DFT results

Compound	Space group	Case	Functional	Remark	Result	experimental value
vanadium molybdenum carbide (VMo₂C₂)	R3̄m	(011̄5) surface	r²SCAN	-	γ_surf 1.69 J m⁻²	-
RbMo3Te3	P63/m	-	r²SCAN	-	average volume per atom 28.7 Å³/atom	-
Cs2Te2S	Pnma	-	r²SCAN	-	magnetization M 0.00 Bohr magnetons per atom	-
potassium magnesium titanium silicide (K₂MgTiSi₂)	P4̄m2	-	r²SCAN	-	magnetization M 0.00 Bohr magnetons per atom	-
TiMoH₂S₂	Pmc2₁	-	HSE	-	computed band gap 0.00 eV	-
intermetallic CsCa₂	P6₃/mmc	-	r²SCAN	-	average volume per atom 62.5 Å³/atom	-
tungsten molybdenum telluride (WMoTe₄)	Pmma	temperature: 300	r2SCAN+rVV10	-	largest eigenvalue of κ_lat (r2SCAN, phonon BTE, T = 300 K) 24.13 W/m-K; direction-averaged phonon thermal conductivity of the isotopically pure crystal at room temperature from the Boltzmann transport equation with r2SCAN 16.82 W/m-K; four-phonon contribution to the total scattering rate of heat-carrying phonons at room temperature (BTE, r2SCAN) 2.8 %; phonon MFP at 50% of cumulative κ_L at room temperature from the Boltzmann transport equation with r2SCAN 139.1 nm; lattice thermal conductivity κ_a at room temperature from r2SCAN BTE calculations 2.53 W/m-K; BTE-calculated b-direction phonon thermal conductivity κ_ph at room temperature in r2SCAN 24.13 W/m-K	-
Ba₂Sr₂NiCrOs₂O₁₂	R3̄m	-	r²SCAN	-	magnetization M 0.20 Bohr magnetons per atom	-
In₃AsS₂	Immm	-	r²SCAN	-	rms group velocity of electrons at the Fermi energy 9.55 10⁵ m/s; plasma frequency ω_p along a 4.67 eV; plasma frequency along the b axis 6.38 eV; ω_p,c 4.40 eV	-
K2BiNbO6	Fm-3m	-	HSE	-	average volume per atom 13.4 Å³/atom	-
lanthanum titanium oxide (La₂Ti₄O₁₁)	R3̄c	-	r²SCAN	-	formation energy -3.47 eV atom⁻¹	-
intermetallic NaAlSn₅	P1	temperature: 900, carriers: holes, doping: 19	strained cells' stresses (r2SCAN+rVV10)	-	P-wave modulus (AMSET input) 72 GPa	-
tetragonal SnP	-	-	r²SCAN	-	bulk resistivity at room temperature 8.5 uOhm cm	-
sodium silver indium selenide (NaAgIn₂Se₄)	P2/m	-	r2SCAN+rVV10	-	formation energy -0.74 eV atom⁻¹	-
intermetallic Ba₄Pt	R3̄m	-	r2SCAN+rVV10	-	spin polarization of the current (negative for minority spin) 35 %; rms group velocity of electrons at the Fermi energy 1.57 10⁵ m/s; minimum plasma frequency over all directions 0.78 eV; ρλ 118.5 10⁻¹⁶ Ω m²; resistivity–mean free path product along the most favorable axis 106.3 10⁻¹⁶ Ω m²; resistivity × electron MFP, worst axis 153.5 10⁻¹⁶ Ω m²	-
magnesium zirconium phosphide (MgZr₃P₄)	Pm3̄m	-	r²SCAN	-	ω_log (r2SCAN) 18.5 meV; intrinsic London penetration depth calculated with r²SCAN 49 nm; clean-limit coherence length (r2SCAN) 515 nm; r2SCAN superconducting gap anisotropy on the Fermi surface 100 %; r2SCAN-calculated λ × mean-squared phonon energy 246 meV²	-
intermetallic LaMgPt	P6̄2m	-	r²SCAN	-	density 8.43 g/cc; formation energy ΔE_cp relative to the most competing phases -33 meV per atom; atomisation energy per atom 4.73 eV atom⁻¹; total DOS at the Fermi energy 0.79 per eV per atom	-
LaPdAs	P63/mmc	-	r²SCAN	-	density 7.89 g/cc; formation energy ΔE_cp relative to the most competing phases -51 meV per atom; atomisation energy per atom 5.03 eV atom⁻¹; total DOS at the Fermi energy 0.11 per eV per atom	-
LiCa₅BiS₂F₁₀	I4mm	(105) surface	r²SCAN	-	γ_surf 0.55 J m⁻²	-
DyBO₃	R3̄c	-	HSE	4f levels left out	computed band gap 6.92 eV	-
Cr3O5	C2/c	-	r2SCAN+U	-	rigidity modulus 115 GPa; elastic modulus (E) 293 GPa	-
copper vanadium telluride (Cu₃VTe₄)	P4̄3m	-	HSE	-	computed band gap 1.25 eV	-
V5MoGeSi	Pmm2	-	r²SCAN	-	formation energy -0.45 eV atom⁻¹	-
AlSF	I4̄m2	(116) surface	r²SCAN	-	γ_surf 0.64 J m⁻²	-
CuBe2AlS4	I-4	-	r²SCAN	-	formation energy -1.08 eV atom⁻¹	-
indium rhenium oxide (In₆ReO₁₂)	R3̄	-	r²SCAN	-	average volume per atom 12.3 Å³/atom	-
bismuth ruthenium oxide (Bi₃RuO₇)	P1̄	gap: HSE06, wavelength: 193, thickness: 500	r2SCAN with independent particles and HSE06's gap, at long wavelengths	-	independent-particle refractive index in the long-wavelength limit 2.89; zero-frequency birefringence at the independent-particle level 0.298	-
palladium tin telluride (PdSnTe)	P2₁3	-	r2SCAN, intrinsic part, bands filled at 300 K	-	spin Hall conductivity (r2SCAN) 60 ħ/e S/cm; unconventional spin Hall conductivity (r²SCAN, spin polarisation along the spin flow) 15 ħ/e S/cm	-
barium copper tin oxide (BaCu₃Sn₄O₁₂)	Im3̄	-	r2SCAN+U	-	magnetization M 0.15 Bohr magnetons per atom	-
(B₃P₄H₁₆)(BF₄)	P1	(001) surface	r2SCAN+rVV10	-	γ_surf 0.19 J m⁻²	-
molybdenum ruthenium aluminum boride (Mo₂RuAl₄B₂)	Cmmm	spin-orbit: if heavy	r²SCAN	-	line resistivity at 8 nm linewidth and 300 K (square cross-section, r2SCAN with any spin-orbit coupling correction) 33.4 uOhm cm	-
sodium niobium oxide (NaNbO₃)	R3c	-	DD-RSH-CAM with spin-orbit coupling	-	computed band gap 5.34 eV	NaNbO3 (Pbcm): band gap = 3.4 eV (photoconductivity)